{"formula": "V4Rh", "sg": "C2/m", "xc": "r2SCAN meta-GGA", "mean atomic volume [A^3/atom]": 13.2}
{"formula": "Pr₂Fe₁₇N₃", "sg": "R3̄m", "xc": "r2SCAN meta-GGA", "Pr 5d electron count per atom (filled states)": 2.3, "normalized first moment of the occupied Pr 5d projected density of states about E_F [eV]": -2.69, "Fe 3d electron count per atom (filled states)": 6.7, "normalized first moment of the occupied Fe 3d projected density of states about E_F [eV]": -2.65, "N 2p electron count per atom (filled states)": 4.2, "normalized first moment of the occupied N 2p projected density of states about E_F [eV]": -5.22}
{"formula": "KAg₃Mg₄F₁₂", "sg": "Im3̄", "xc": "r2SCAN meta-GGA", "mean atomic volume [A^3/atom]": 12.1}
{"formula": "W₂Ru₃Ga", "sg": "P4/mmm", "xc": "r2SCAN meta-GGA", "absorption cross section per unit volume of a small sphere in water from 400 to 700 nm [μm²/μm³]": 9.1, "absorption cross section per unit volume of a small sphere in water from 700 to 1350 nm [μm²/μm³]": 4.7}
{"formula": "CuInZrSe₃", "sg": "Cmcm", "xc": "HSE06 hybrid DFT", "theoretical minimum direct band gap [eV]": 0.79, "theoretical band gap with SOC [eV]": 0.78}
{"formula": "AgGa3Sn", "sg": "P21/m", "xc": "r2SCAN meta-GGA", "minimum Ga–Ga interatomic distance [Å]": 2.54, "Ag–Ga nearest-neighbor distance [Å]": 2.73, "Ga–Sn nearest-neighbor distance [Å]": 2.75}
{"formula": "YNi₆Si₄", "sg": "P6̄m2", "xc": "r2SCAN meta-GGA", "remark": "metallic, and in good metals electrons carry most of the heat", "electronic thermal conductivity LσT at room temperature (Wiedemann–Franz) [W/mK]": 30, "Pugh's ratio B/G": 2.31, "longitudinal sound velocity v_L [km/s]": 6.62, "transverse speed of sound [km/s]": 3.47, "Debye velocity [km/s]": 3.88, "Debye temperature [K]": 498, "minimum lattice contribution to the thermal conductivity [W/mK]": 1.4}
{"formula": "Ba₂Ca₃Pt₂", "sg": "C2/m", "xc": "r2SCAN meta-GGA", "product of resistivity and electron mean free path along the least favourable axis [×10⁻¹⁶ Ω m²]": 43.6}
{"formula": "Mg₂Ir₃PdSi₄", "sg": "P4̄m2", "xc": "r2SCAN meta-GGA", "real permittivity ε′ at 633 nm": -6.0, "ε″(633 nm)": 22}
{"formula": "Ca₂Au₃Ga₅", "sg": "Cmc2₁", "xc": "r2SCAN meta-GGA", "N_3d(E_F) of Ca in states/(eV·Ca atom)": 0.32, "N_5d(E_F) of Au in states/(eV·Au atom)": 0.080, "N_4s(E_F) of Ga in states/(eV·Ga atom)": 0.059, "N_4p(E_F) of Ga in states/(eV·Ga atom)": 0.39}
{"formula": "Ho₅Rh₃", "sg": "P6₃/mcm", "xc": "r2SCAN meta-GGA", "wavelength of the reflectance dip [nm]": 460, "reflectivity at the dip [%]": 50}
{"formula": "ordered Mg₀.₇₅Cd₀.₁₂₅Zn₀.₁₂₅O", "sg": "P4/mmm", "xc": "r2SCAN shifted to the HSE06 gap", "absorption threshold for vertical transitions at α = 1 μm⁻¹ [eV]": 4.86, "theoretical optical absorption onset relative to E_g [eV]": 1.91, "absorption threshold for vertical transitions at α = 10 μm⁻¹ [eV]": 5.51, "α_dir(589 nm) [per μm]": 0.00, "photovoltaic efficiency limit of a 0.5 μm film from direct optical transitions [%]": 0.0}
{"formula": "Na₂UO₃", "sg": "C2/m", "xc": "HSE06 hybrid DFT", "theoretical band gap E_g [eV]": 2.55}
{"formula": "SrCaGaSi", "sg": "Amm2", "xc": "r2SCAN meta-GGA", "reflectance at a wavelength of 450 nm [%]": 44, "reflectance at a wavelength of 550 nm [%]": 46, "reflectance at a wavelength of 633 nm [%]": 47, "reflectance at a wavelength of 650 nm [%]": 46}
{"formula": "Pt2NbAl", "sg": "P4/mmm", "xc": "r2SCAN meta-GGA", "N_5d(E_F) of Pt in states/(eV·Pt atom)": 0.45, "N_4d(E_F) of Nb in states/(eV·Nb atom)": 1.05, "N_3p(E_F) of Al in states/(eV·Al atom)": 0.22}
{"formula": "Sr3H5F", "sg": "Cmcm", "xc": "r2SCAN shifted to the HSE06 gap", "refractive index along the a axis at 589 nm": 1.88, "refractive index n_b at 589 nm": 1.87, "RI at 589 nm (along c)": 1.88}